Computed values

At the r²SCAN+rVV10 level, TiWO5 (space group P21/c) (no spin) shows a theoretical density of 6.67 g/cm3 and a crystal binding energy relative to isolated atoms of 6.70 eV atom⁻¹.
At the an independent-particle absorption spectrum (r²SCAN, shifted to HSE06's gap) level, Li3Mo4O5N3 (space group C2/m, No. 12) (gap: HSE06, wavelength: 589, thickness: 500) shows a theoretical optical absorption edge minus bandgap of 0.80 eV, a 589 nm refractive index of 3.60 and a birefringence at 589 nm of 1.693.
According to DFT (r2SCAN), HfFeCu2 (space group R3m, No. 160) has a cell volume per atom of 13.8 Å³ per atom.
According to DFT (r2SCAN), Zr2Mn3Ni (space group P6_3/mmc, No. 194) has a modulus of rigidity of 77 GPa and a Young's modulus of 187 GPa.
According to DFT (r2SCAN), Mg3SbN (space group Pm-3m) has an electronic contribution to the dielectric constant from r2SCAN of 10.41.
According to r²SCAN+rVV10, the (11-3) LiSbBr4 surface (space group P2/m, No. 10) has a surface formation energy of 0.17 J m⁻².
At the r²SCANh level, Mg2W3O8 (space group P6_3mc, No. 186) shows a cell volume per atom of 11.0 Å³ per atom.
At the DFT (r2SCAN) level, Ba2CuTaTe5 (space group P1, No. 1) shows a net magnetization of 0.00 μ_B/atom.
According to r²SCAN+U, CsCoO2 (space group I-42d, No. 122) has a net magnetization of 0.00 μ_B/atom.
At the DFT (r2SCAN) level, In2IrO5 (space group Pc, No. 7) shows a cell volume per atom of 12.1 Å³ per atom.
According to DFT (r2SCAN), La3CrTiN6 (space group Cm, No. 8) has a cell volume per atom of 14.2 Å³ per atom.
According to DFT (r2SCAN), Mn3Co4Pt (space group P-6m2) (no spin) has a modulus of rigidity of 135 GPa and a Young's modulus of 350 GPa.
According to r²SCAN+rVV10, MgAuInS2 (space group P2_1/m, No. 11) has a theoretical density of 6.40 g/cm3, a ΔE vs. competing phases of 56 meV atom⁻¹, a crystal binding energy relative to isolated atoms of 3.81 eV atom⁻¹ and an electronic DOS g(EF) of 0.08 per eV per atom.
At the DFT (r2SCAN) level, the (11-20) ZrNb2MnFe4 surface (space group R3m, No. 160) shows a surface formation energy of 2.46 J m⁻².
According to hybrid DFT (HSE06), TaNbO4 (space group I41md) has a theoretical band-gap energy of 1.09 eV.
According to r²SCAN+rVV10, PtTiF7 (space group P1, No. 1) has a theoretical density of 5.20 g/cm3, a ΔE vs. competing phases of 37 meV atom⁻¹ and a crystal binding energy relative to isolated atoms of 4.52 eV atom⁻¹.
According to DFT (r2SCAN), the (010) La3Ni4 surface (space group Cmcm, No. 63) (no spin) has an E_vac − EF of 2.22 eV.
At the DFT (r2SCAN) level, Ni3Pd11Sb2 (space group Pmmn, No. 59) shows a modulus of rigidity of 48 GPa and a Young's modulus of 133 GPa.
At the DFT (r2SCAN) level, Co2Ga2Ge (space group P-3m1) shows a net magnetization of 0.00 μ_B/atom.
According to DFT (r2SCAN), SrCoPd (space group Imma, No. 74) has a maximum local moment m_max of 1.93 Bohr magnetons, a μ_0M_s of 0.34 T, an absolute value of the spin polarization at EF of 27 % and an energy of the lowest non-ferromagnetic order relative to the ferromagnetic state of 14 meV per magnetic atom.
At the hybrid DFT (HSE06) level, SrLaCu2O4 (space group Pmma, No. 51) shows a theoretical band-gap energy of 2.80 eV.
According to r²SCAN+rVV10, Cr2Mo2Te5 (space group P-1) (remark: the magnetic order is undecided) has a net magnetization of 0.75 μ_B/atom.
At the r²SCAN+U+rVV10 level, FeI3 (space group Fd-3m) shows a modulus of rigidity of 12 GPa and a Young's modulus of 30 GPa.
At the r²SCAN+rVV10 level, CdAl3Sb5 (space group P21) shows a theoretical density of 4.74 g/cm3, a ΔE vs. competing phases of 17 meV atom⁻¹ and a crystal binding energy relative to isolated atoms of 3.11 eV atom⁻¹.